Task: estimate the GLLB-SC result for MoWTe4 in P-6m2, no. 187 (-0.5% biaxial strain in the (0001) plane).
Answer: calculated smallest direct gap 1.263 eV

Task: estimate the GGA-PBE result for NbInCs4Br12 in R-3m, no. 166 (+1.6% uniaxial strain along [11-20]).
Answer: calculated smallest direct gap 0.595 eV

Q: What does GGA-PBEsol give for hexagonal gallium nitride?
A: The calculated smallest direct gap is 1.912 eV.
In the lab, it shows a band gap of 3.42 eV (wurtzite).

Task: estimate the PBE0 result for GeSiN2O in Cm, no. 8 (-1.2% biaxial strain in the (001) plane).
Answer: calculated smallest direct gap 6.551 eV

Q: What does HSE06@PBE give for Ge3Si3N8 in P-6 (-1% biaxial strain in the (0001) plane)?
A: The calculated smallest direct gap is 4.913 eV.

Q: What does WC give for a sheet of As2Se3 (+1.2% uniaxial strain along a shortest lattice vector)?
A: The calculated smallest direct gap is 0.807 eV.

Task: estimate the HSE06@PBE result for defect chalcopyrite ZnGa2S4 in I-4 (+2% biaxial strain in the (001) plane).
Answer: calculated smallest direct gap 3.306 eV

Q: What does r²SCAN give for GeSi2O6 in C2?
A: The calculated smallest direct gap is 5.744 eV.

Q: What does GW (G0W0 from PBE) give for zincblende cadmium selenide?
A: The calculated smallest direct gap is 1.265 eV.
In the lab, it shows a band gap of 1.7 eV (zincblende, 300 K).

Task: estimate the HSE06@PBE result for beta-platinum dioxide in Pnnm, no. 58 (+2.4% biaxial strain in the (001) plane).
Answer: calculated smallest direct gap 1.736 eV

Q: What does HSE06@PBE give for Mg2SnGeO6 in R3?
A: The calculated smallest direct gap is 4.724 eV.

Task: estimate the r2SCAN+D3(BJ) result for GaInS2 in P63mc, no. 186.
Answer: calculated smallest direct gap 1.501 eV